| crystal | space group | case | functional | remark | result |
|---|---|---|---|---|---|
| amorphous In2O3 | - | O atom (bonded to 4 In; 2.49 Å from the defect) at an O vacancy holding two H (charge 0; as two H on metals; the missing O was bonded to 4 In; nearest metals In at 2.0 Å, In at 2.2 Å, In at 2.3 Å, In at 2.4 Å and In at 3.3 Å) | r2SCAN | not checked against measurements; a learned potential made the glass; with the core hole its sign may differ | initial-state O 1s binding energy relative to the average for oxygen in the defect-free film -0.05 eV; initial-state ΔBE(O 1s) vs. the same atom without the defect 0.17 eV |
| low-density amorphous InGaZnO4 (4.75 g/cm³) | - | mean spectrum of 8 random O atoms, sample 8, generated by quenching, no defect introduced, smeared by 1 eV, energy axis anchored to the peak position measured for ZnO | LAK with a full core hole on r²SCAN geometries | such values missed their lab check; a learned potential made the glass | onset energy of the oxygen K-edge NEXAFS spectrum at the 0.25 Mb level 531.53 eV; intensity-weighted mean energy of the O K-edge absorption (528–548 eV) 538.43 eV; O K-edge XANES peak energy (peak 1 of 2) 533.5 eV; O K-edge absorption peak energy (2nd of 2 peaks) 537.0 eV |
| interstitial N at the coincidence interface of Si-terminated CoSi2(111) with two sheets of graphene | - | most stable interstitial site that displaces no host atom, one solute atom per 1.10 nm², matched at 3:7 surface cells, rotated by 10.9°, graphene strained by 0.1% and 0.1% | r²SCAN+rVV10 | not checked against measurements; an idealized interface, with no sites tried inside the graphene | segregation energy from its most stable form, which pushes one Co off its site into an interstice, in bulk CoSi2 (negative if bound) -0.82 eV |
| V_O near the interfaces of a HfO2/SiO2 bilayer on Si(001) | - | 0.9 Å into the amorphous HfO2 from interface 3, the second interface of SiO2 with HfO2, at a site bonded to 2 Hf + 1 Si, Fermi level at the VBM of Si, against O2 molecules | HSE06 | one site in one model; includes a wider rearrangement of the stack; its rebonding leaves an atom further out short of a bond; not converged with the cell's size; a lower structure may be missing; not checked against measurements | defect formation energy in charge state +2 4.42 eV |
| amorphous In-Ga-Zn oxide (In:Ga:Zn = 1:4:1) | - | O atom (bonded to 1 In and 2 Ga; to 2 In and 2 Ga without the defect; 2.52 Å from the defect) at an O vacancy (charge +2; the missing O was bonded to 3 Ga; nearest metals Ga at 2.3 Å, Ga at 2.3 Å, Ga at 2.9 Å, Zn at 3.0 Å and Ga at 3.0 Å) | r2SCAN | not checked against measurements; a learned potential made the glass; includes a lasting rearrangement of the glass; without the cell's charged background, about 0.2 eV higher per unit of positive charge; with the core hole its sign may differ | initial-state O 1s binding energy relative to the average for oxygen in the defect-free film 0.47 eV; initial-state ΔBE(O 1s) vs. the same atom without the defect 0.01 eV |
| surface reaction SiH3N(CH3)2(ads) → SiH2N(CH3)2(ads) + H(ads) on Co/Si-terminated CoSi(100) initially covered with PF3 at 4.3 per nm² | - | slab cell with a surface area of 1.17 nm² | rev-vdW-DF2 | this method missed its lab check on clean surfaces' barriers; an adsorbed state may be short-lived | forward activation barrier from the adsorbed reactant 0.16 eV |
| SiH(CH3)3 on the (0001) face of ruthenium precovered by N,N′-dimethylacetamidinate at 3.1 per nm² | - | 1.59 nm² cell, Me-amd: N,N'-dimethylacetamidinate | optB88-vdW//rev-vdW-DF2 | the same calculation in rev-vdW-DF2 missed its lab check on clean surfaces | adsorption energy E_ads (negative = bound) -0.56 eV |
| AlP (F-43m) with Be on 1.56% of the Al sites (3.8×10²⁰ cm⁻³) | - | periodic array of neutral dopants, at the undoped r2SCAN lattice, no spin-orbit coupling | TASK on r²SCAN geometries | the same calculation in HSE06 missed its lab check | computed bandgap shift of the undoped host with the same number of holes and a uniform compensating background 0.015 eV; Drude effective mass of the pure host with as many valence-band holes on a homogeneous negative background 0.620 m₀; unscreened plasma frequency ħω_p (undoped host, same hole density, compensating jellium) 0.920 eV |
| subsurface B_i in Ir(100) | - | B: 1.7 at./nm², strongest-binding site 2.15–4.3 Å deep | RPBE on rescaled rev-vdW-DF2 geometries | the same calculation in rev-vdW-DF2 missed its lab check on pure metals; the real surface reconstructs, unlike this one | B absorption energy E_abs referenced to gas-phase BH3 − 3/2 H2 (negative values are exothermic) -0.28 eV; energy relative to the B adatom 1.94 eV |
| alpha-Al2O3 | R-3c | Mo_i defect, charge +2, spin 1, about S6 symmetry, nucleus: O with 4 Al at 1.81 to 1.98 Å, 4.47 Å from the atom with the most spin, mean of 6 alike | PBEsol on HSE06 geometries | - | ¹⁷O A_iso -0.32 MHz; ¹⁷O anisotropic hfi parameter (A∥ − a)/2 -0.18 MHz; ¹⁷O CQ 2.08 MHz; Voronoi spin population of the atom 0.001 electrons |
| amorphous GaZnO_x (Ga/Zn = 2/1) | - | O vacancy holding one H (charge 0; as H on metal; the missing O was bonded to 2 Ga and 1 Zn; nearest metals Ga at 1.8 Å, Ga at 1.9 Å, Zn at 3.3 Å, Ga at 3.3 Å and Ga at 3.3 Å) | HSE06 on r²SCAN geometries | not checked against measurements; a learned potential made the glass; the structure isn't a minimum in HSE06; it may ionize in a larger cell; this form is never the stable one in HSE06 | rms EPR linewidth ΔB_rms (whole pattern, In, Ga and H hyperfine structure) 133.8 mT; overall ESR hyperfine broadening from In, Ga and H nuclei (standard deviation σ, single dominant nucleus excluded) 2.1 mT; spin PR (fraction of the ~170-atom supercell) 0.022 |
| GaAl3P4 | P-43m | interstitial Cr, an ordered alloy | r²SCAN with HSE06 band edges | a lower state may be missing; less sure for a partly filled d or f shell; a charge may not be stable | double donor level (2+/+) above Ev 0.22 eV; double donor level (2+/+) below Ec 2.08 eV |